At the a mean-field microkinetic model on rev-vdW-DF2 (worse than guessing on published processes) level, thermal ALD of Mo on Mo(110) from MoHCp(CO)3, then CH3CH2I, then H2 (doses: 10 Pa for 2 s then 100 Pa for 10 s then 100 Pa for 10 s, with 5 s purges) (remark: this model missed its lab check; the model has no sink for the precursor's carbon, so any that stays limits growth; no growth of Mo, with solid C favoured; that may be false, as this functional puts deposition too far uphill) shows a net Mo growth per cycle (100 °C) of 0.00 atoms/nm².